DFT results

Formula  Case  Method  Remark  Result
substitutional Cu on the Ti site in amorphous TiSi  averaged over the different sites  r²SCAN  not checked against measurements; a learned potential made the glass; other atoms move most in some hops; some hops differ from the host atom's; sites were chosen for an easy hop of the host's atom  activation energy offset from titanium self-diffusion by vacancy hopping (migration energy difference minus vacancy binding energy) -0.66 eV
a-Ga2O3  Ga atom (neighbours O at 1.83, 1.86, 1.86 and 1.87 Å; nearest metal Ga at 3.05 Å; 4.07 Å from the defect) at an O vacancy (charge +1; the missing O was bonded to 3 Ga; nearest metals Ga at 1.7 Å, Ga at 1.9 Å, Ga at 2.4 Å, Ga at 3.3 Å and Ga at 3.6 Å)  HSE06 on r2SCAN geometries  a learned potential made the glass; this form is never the stable one in HSE06  N_s↑ − N_s↓ in the atom's PAW sphere 0.004 electrons; p-orbital spin population in the atom's PAW sphere 0.004 electrons; l = 2 spin population in the atom's PAW augmentation sphere 0.001 electrons